DFT results

missing O atom with F added, near the boundary of amorphous HfO₂ on amorphous InGa₃Zn₂O₈, at a depth of 0.7 Å in amorphous InGa₃Zn₂O₈ from interface 2 | DFT (r2SCAN) (remark: one site in one model; a lower structure may be missing; not checked against measurements) | binding energy (positive if bound) relative to interstitial F 5.4 Å into the amorphous InGa₃Zn₂O₈, Fermi level at the VBM of amorphous InGa₃Zn₂O₈ 1.78 eV